{"compound": "cubic GaP(110) with a cubic PbS(100) overlayer", "method": "r2SCAN+rVV10", "work of separation [J m⁻²]": 0.444, "shortest nearest-neighbour distance across the interface [Å]": 2.33, "interfacial dipole energy [eV]": -0.690}
{"compound": "tetragonal CuGaS2(110) with a rock-salt NdN(100) overlayer", "method": "r2SCAN+rVV10", "work of separation [J m⁻²]": 1.13, "shortest nearest-neighbour distance across the interface [Å]": 1.96, "interfacial dipole energy [eV]": -2.60}
{"compound": "cubic LaN(100) with a cubic YZn(100) overlayer", "method": "r2SCAN+rVV10", "remark": "this method failed a lab check: work of separation", "work of separation [J m⁻²]": 1.77}
{"compound": "tetragonal MnPd(110) with a tetragonal TiAl3(101) overlayer", "method": "r2SCAN+rVV10", "work of separation [J m⁻²]": 3.10, "shortest nearest-neighbour distance across the interface [Å]": 2.33, "Φ(TiAl3) − Φ(MnPd) [eV]": 0.273}
{"compound": "cubic InP(110) with a cubic CsPbBr3(110) overlayer", "method": "r2SCAN+rVV10", "work of separation [J m⁻²]": 0.503, "shortest nearest-neighbour distance across the interface [Å]": 2.75, "interfacial dipole energy [eV]": -0.170}
{"compound": "hexagonal MoSe2(0001) with a rhombohedral In6WO12(0001) overlayer", "method": "r2SCAN+rVV10", "work of separation [J m⁻²]": 0.391, "shortest nearest-neighbour distance across the interface [Å]": 3.06, "interfacial dipole energy [eV]": 0.424}
{"compound": "F-43m SiGe(110) on P-3m1 MgI2(01-11)", "method": "r2SCAN+rVV10", "work of separation [J m⁻²]": 0.495, "shortest nearest-neighbour distance across the interface [Å]": 2.64, "interfacial dipole energy [eV]": 0.118}
{"compound": "orthorhombic TlF(100) with a face-centered cubic Ag(110) overlayer", "method": "r2SCAN+rVV10", "remark": "this method failed a lab check: work of separation", "work of separation [J m⁻²]": 0.623}
{"compound": "monoclinic HfO2(11-1) with a M'-GdTaO4(11-1) overlayer", "method": "r2SCAN+rVV10", "work of separation [J m⁻²]": 2.09, "shortest nearest-neighbour distance across the interface [Å]": 1.93, "interfacial dipole energy [eV]": -0.301}
{"compound": "sillenite Bi12GeO20(110) with a fcc Au(110) overlayer", "method": "r2SCAN+rVV10", "remark": "this method failed a lab check: work of separation", "work of separation [J m⁻²]": 0.750}
{"compound": "hexagonal AlN(11-20) with a Td-WTe2(001) overlayer, lattice match 3", "method": "r2SCAN+rVV10", "remark": "this method failed a lab check: work of separation", "work of separation [J m⁻²]": 0.346}
{"compound": "P63/mmc LiO(0001) on I-42m Cu2CdSiTe4(103)", "method": "r2SCAN+rVV10", "work of separation [J m⁻²]": 0.366, "shortest nearest-neighbour distance across the interface [Å]": 2.77, "interfacial dipole energy [eV]": -0.694}
{"compound": "hexagonal LiO(10-10) with a tetragonal BaTiO3(210) overlayer", "method": "r2SCAN+rVV10", "work of separation [J m⁻²]": 1.12, "shortest nearest-neighbour distance across the interface [Å]": 1.79}
{"compound": "rhombohedral GeSb2Te4(0001) with a tetragonal Th2N2Te(102) overlayer", "method": "r2SCAN+rVV10", "work of separation [J m⁻²]": 0.460, "shortest nearest-neighbour distance across the interface [Å]": 3.49, "interfacial dipole energy [eV]": -0.468}
{"compound": "hexagonal InGaO3(10-12) with a cubic Li2Te(110) overlayer", "method": "r2SCAN+rVV10", "work of separation [J m⁻²]": 1.05, "shortest nearest-neighbour distance across the interface [Å]": 1.78, "interfacial dipole energy [eV]": -0.989}
{"compound": "Au(111) on a BaO-terminated BaZrO3(001) (cubic perovskite type) substrate", "method": "r2SCAN+rVV10", "remark": "this method failed a lab check: a work of adhesion's change between two substrates", "work of separation [J m⁻²]": 0.690, "adhesion work (no more than twice the surface energy of the metal) [J m⁻²]": 0.687, "contact angle θ [deg]": 116}
{"compound": "zinc-blende ZnTe(100) with a cubic BaO(100) overlayer", "method": "r2SCAN+rVV10", "work of separation [J m⁻²]": 0.821, "shortest nearest-neighbour distance across the interface [Å]": 1.92, "interfacial dipole energy [eV]": -2.79}
{"compound": "In(101) on ZrO2(210) (polar orthorhombic hafnia structure)", "method": "r2SCAN+rVV10", "remark": "this method failed a lab check: a work of adhesion's change between two substrates", "work of separation [J m⁻²]": 0.710, "adhesion work (no more than twice the surface energy of the metal) [J m⁻²]": 0.711, "contact angle θ [deg]": 67.9}
{"compound": "tetragonal CuInS2(110) with a rhombohedral NdAlO3(10-14) overlayer", "method": "r2SCAN+rVV10", "work of separation [J m⁻²]": 0.836, "shortest nearest-neighbour distance across the interface [Å]": 2.02, "interfacial dipole energy [eV]": -1.07}
{"compound": "hexagonal LiPd(10-11) with a tetragonal Sn(110) overlayer, lattice match 4", "method": "r2SCAN+rVV10", "work of separation [J m⁻²]": 2.04, "shortest nearest-neighbour distance across the interface [Å]": 2.64, "Φ(Sn) − Φ(LiPd) [eV]": 0.879}
{"compound": "Fd-3m La2Hf2O7(110) on F-43m ZnS(110)", "method": "r2SCAN+rVV10", "work of separation [J m⁻²]": 0.781, "shortest nearest-neighbour distance across the interface [Å]": 1.97, "interfacial dipole energy [eV]": -1.49}
{"compound": "rhombohedral Al2O3(01-12) with a C40 NbGe2(10-11) overlayer, lattice match 4", "method": "r2SCAN+rVV10", "remark": "this method failed a lab check: work of separation", "work of separation [J m⁻²]": 1.06}
{"compound": "trigonal CaMg2As2(10-11) with a bcc Nb(110) overlayer", "method": "r2SCAN+rVV10", "remark": "this method failed a lab check: work of separation", "work of separation [J m⁻²]": 1.44}
{"compound": "cubic TiC(100) with a trigonal Co2AlSi2(11-20) overlayer", "method": "r2SCAN+rVV10", "work of separation [J m⁻²]": 2.51, "shortest nearest-neighbour distance across the interface [Å]": 1.95, "Φ(Co2AlSi2) − Φ(TiC) [eV]": 0.411}